Calculated properties

Crystal	Symmetry	Case	Functional	Remark	Result
scandium titanium boride ScTiB4	No. 191	(10-13) surface plane	r2SCAN	-	surface formation energy 3.15 J m⁻²
NaLiMg2AlP3O12	No. 45	-	HSE06	-	calculated Eg (direct) 7.14 eV
iron boride FeB2	No. 59	-	r2SCAN	-	room-temperature resistivity 41.0 μΩ cm
nickel vanadium oxide NiV2O6	No. 14	-	r2SCAN+U	without LO-TO splitting	ω_max(Γ) 905 cm⁻¹
Be2Al3BS8	P1	-	r2SCAN	-	density ρ 2.41 g/cc; decomposition energy (negative if stable) 47 meV per atom; E_coh 4.50 eV per atom
barium nickel fluoride BaNi2F6	No. 62	-	HSE06	with a line 91% as strong at 305 cm⁻¹	wavenumber of the most intense infrared band calculated with HSE06 273 cm⁻¹
AgAlSe2	Pna21	-	r2SCAN+rVV10	-	K0 61 GPa
manganese platinum oxide MnPt3O8	No. 10	-	HSE06	-	calculated band gap 2.14 eV